{"formula": "baddeleyite-type hafnium oxide", "case": "Ba_{Hf} defect, net spin 0 μB at charge 0 and 1 μB at charge -1", "xc": "HSE06", "remark": "one charge is never the lowest (negative U); from an extrapolated curve; such barriers missed their lab check, and real ones can be far lower", "Marcus-theory energy barrier to electron capture, initial charge 0 [eV]": 0.06}
{"formula": "diamond cubic Si", "sg": "Fd-3m", "case": "Pd on Si's site next to interstitial H, net spin 1 μB at charge 0 and 0 μB at charge -1", "xc": "HISS", "remark": "the spin is unsure; a lower electronic state was found; other motions may carry the capture; one vibration describes it poorly; such barriers missed their lab check, and real ones can be far lower", "ΔEb for h⁺ capture (Marcus), initial charge state -1 [eV]": 0.80}
{"formula": "β-silicon nitride", "case": "Al_{Si} defect, net spin 1 μB at charge 0 and 0 μB at charge -1", "xc": "HISS", "remark": "such barriers missed their lab check, and real ones can be far lower", "ΔEb for h⁺ capture (Marcus), initial charge state -1 [eV]": 0.00}